r2SCAN gives Cd_B at the B core of the 90° Shockley partial dislocation in boron arsenide (F-43m) (Burgers vector 1/6⟨112⟩, line along ⟨110⟩, glide plane (111), core structure: glide set, with the double-period reconstruction, one defect per 13.5 Å of line) a d_NN(Cd), bulk, q = -1 of 2.39 Å and a Löwdin atomic charge on Cd in the bulk (q = -1) of 1.34 e.

PBEsol ΔSCF on r²SCAN+rVV10 geometries gives an N atom (in C2H6N; bonded to 2 C, and to Al of the surface) of reacted W(NtBu)2(NMe2)2 (split into C10H24N3W (on Al and N) and C2H6N (on Al)) on clean AlN(10-10) (coverage 0.59 per nm²) (remark: its lab check passed, but had no case like this; other products may be lower) a N 1s core ionization energy (relative to the vacuum level of the surface with no adsorbate, calibrated using one experimental peak) of 402.62 eV and a N 1s core-level shift with respect to the substrate line of 1.27 eV.

r2SCAN predicts that a Zn atom (bonded to 4 O; 2.62 Å from the defect) at interstitial H (charge +1; as a hydroxyl; nearest metals Zn at 2.4 Å, Zn at 2.5 Å, Zn at 2.5 Å, Zn at 2.6 Å and In at 2.7 Å) in indium zinc oxide (amorphous, 1 In per 5 Zn) (remark: such values missed their lab check; a learned potential made the glass) has a ⁶⁷Zn C_Q of 30.3 MHz and a η_Q of 0.69.

PBEsol + Landauer transport predicts that a symmetric Σ5 [001] tilt grain boundary on the (210) plane of CsCl-type RuAl containing Co in place of Ru (0.84 solute atoms per nm²) (remark: the same calculation in r2SCAN missed its lab check on pure metals' clean boundaries; what a magnetic solute adds depends strongly on the functional; may not be converged) has an AR_↑ of 3.68 fΩ m² and a spin-down areal resistance of 3.63 fΩ m².

PBEsol (partly with r²SCAN force constants) + T-matrix predicts that O on the As site in gallium arsenide (charge +1) (remark: not checked against measurements; the defect's scattering is probably a little low; a charged defect's resonance can depend on the cell's size) has a lowest frequency of resonant phonon scattering, identified from phase shifts, sharp or broad of 3.2 THz.

PBEsol predicts that the band of the skeletal bend at N bonded to two C and Si (mixed with the skeletal bend at Si bonded to two C, N and O; one mode per cell) at the reacting site after the step O-H* + SiMe3(NEt2) → O-SiMe2(NEt2)* + CH4 on amorphous SiO2 slab bearing 4.1 OH per square nanometer of surface (1.5 nm² cell) (remark: such values missed their lab check in r2SCAN+rVV10; one small patch, and a learned potential made the glass; the product may have lower forms) has a harmonic vibrational wavenumber ν̃ of 534 cm⁻¹.

HSE06 predicts that a vacancy of P in zinc-blende GaP (F-43m) (net spin 1 μB at charge -2 and 0 μB at charge -3) (remark: one charge is never the lowest (negative U); the same atoms are lower as another defect; the carrier changes its orbital on the way; such barriers missed their lab check, and real ones can be far lower) has a classical e⁻ capture barrier (CCD curve crossing, q_initial = -2) of 0.03 eV and an electron capture barrier from Marcus theory (initial charge state -2) of 0.03 eV.

r²SCAN+rVV10 gives the etch step (*C)Si(OH)3 + H2O(g) → *CH + Si(OH)4(g) (H2O breaking the last Si-C back bond; once the site has reacted with 2 H2O) on (0001) face of 4H-SiC with one hydrogen atom bonded to every surface silicon atom (0.98 nm² cell) (remark: may include the relief of strain in an etched pit; on the hexagonally stacked one of this polytype's two terraces) a ZPVE term in ΔE_r (sep. reactants → sep. products) of 0.05 eV.

r²SCAN + T-matrix and Boltzmann transport predicts that Si on the Zn site in zinc telluride (neutral, Si relaxed off the site, like an interstitial beside a vacancy, 1e20 defects/cm³) (remark: this method missed its lab check) has a lattice thermal conductivity at 300 K with defect scattering from the mass difference only of 17.3 W/m·K and a κ_L (300 K, defect IFC perturbation only) of 10.2 W/m·K.

HSE06 predicts that As on N's site next to Li on Ga's site in wurtzite GaN (P63mc) (charge -1, spin 1/2, about C3v symmetry, nucleus: As with 3 Ga at 2.30 Å and 1 Li at 2.39 Å, part of the defect and with the most spin) (remark: the isotropic part lacks core polarization; in a test radical the isotropic part was over 25% off the all-electron value) has a smallest-magnitude principal value of the ⁷⁵As hyperfine tensor of 459 MHz, a principal HFCC A(⁷⁵As), intermediate in magnitude of 459 MHz and a principal HFCC A(⁷⁵As), greatest in magnitude of 1014 MHz.

rev-vdW-DF2 predicts that the band of the bend of NH bonded to three Hf (mixed with the twist of NH2 bonded to two Hf; bend of OH bonded to three Hf; the lower in wavenumber of 2 such; 2 modes per cell) at the reacting site after the step N-H* + HfCl4 → N-HfCl3* + HCl on monoclinic HfO2(001) after amination, bearing bridging NH2 at 3.8 nm⁻² and bridging OH at 3.8 nm⁻² (1.1 nm² cell) (remark: not checked against measurements; the product may have lower forms) has an IR intensity per cell with the field normal to the surface of 25 km/mol.

r2SCAN predicts that bulk ZnO (P63mc) in which hafnium occupies 6.25% of the zinc positions (impurity density 2.6×10²¹ cm⁻³) (periodic array of neutral dopants, at the undoped r2SCAN lattice, site symmetry 3m) (remark: the same calculation in HSE06 missed its lab check; another form is close in energy, and other methods may prefer it) has a SOC-induced change in the optical effective mass (undoped host, rigid-band approximation, same electron concentration) of 0.0 %.

rev-vdW-DF2 gives an ordered monolayer of the thiol C10H5F17S (R-SH → RS* + ½ H2, R = 1H,1H,2H,2H-perfluorodecyl) on clean Pt(111) single-crystal surface (2.5 molecules per nm², 1 per cell) (remark: this kind of calculation missed its lab check; such changes were mostly too negative) a ΔΦ of -0.75 eV.

r²SCAN+rVV10 on rev-vdW-DF2 geometries gives an ordered monolayer of the carboxylic acid C3H6O2 (R-COOH → RCOO* + ½ H2, R = ethyl) on clean Al(111) single-crystal surface (4.84 molecules per nm², 1 per cell) (remark: not checked against measurements; a thicker slab binds a little more weakly) a monolayer formation energy per molecule from the uncoated substrate and the vapor (negative values favorable) of -1.98 eV.

PBEsol on HSE06 geometries predicts that Al on In's site next to Ga on In's site in bixbyite In2O3 (Ia-3) (charge +1, spin 1/2, on the In site with 6 O at a mean 2.18 Å and the In site with 6 O at a mean 2.19 Å, about C1 symmetry, nucleus: In with 6 O at 2.09 to 2.36 Å, 4.77 Å from the atom with the most spin) (remark: the isotropic part lacks core polarization) has an A_iso(¹¹⁵In) of -55.2 MHz and an axial hyperfine parameter b for indium-115 (with A∥ = a + 2b) of 2.41 MHz.

PBE0-D3(BJ)//ωB97X-D3(BJ) gives the addition W((CH3)3CN)2(N(CH3)2)2(g) + NH3(g) → W((CH3)3CNH)((CH3)3CN)(N(CH3)2)2(NH2)(g) (remark: not checked against measurements) a ΔH of reaction at 298 K of 2.2 kJ mol⁻¹.